DFT results

At the DFT-r2SCAN level, orthorhombic sodium orthovanadate (Pmn21) shows a hydrostatic charge constant (dh) of 3.5 pC/N, a lowest principal piezoelectric d coefficient (E ∥ polar axis) of -11.1 pC/N, a maximum shear piezoelectric coefficient of 27.6 pC/N and a highest piezoelectric coupling k² for thickness-shear vibration of 21.2 %.

At the DFT-HSE06 level, orthorhombic PbAl2S4 (Cccm) shows a computed lowest direct bandgap of 3.48 eV.

According to DFT-r2SCAN, trigonal Sc3Mg2In (P-3m1) has a theoretical density of 3.65 g/cm3, an energy above the lowest-energy combination of other phases of 7 meV/atom, a cohesive energy Ec of 3.23 eV atom⁻¹ and a N(EF) of 0.88 per eV per atom.

According to r2SCAN+rVV10, HgO (Cmcm) has a net spin moment of 0.00 μB/atom.

According to DFT-r2SCAN, Hg3V2O8 (P21/c) has a volume of 17.3 A^3/atom.

At the DFT-r2SCAN level, the layered perovskite lanthanum dititanate(001) surface (P21) shows an ionization potential (IP) of 6.72 eV.

At the DFT-r2SCAN level, rhombohedral sodium azide (R-3m) shows a computed Eg of 4.50 eV.

At the DFT-HSE06 level, tetragonal AgAlGeTe4 (I-4) shows a computed lowest direct bandgap of 1.76 eV.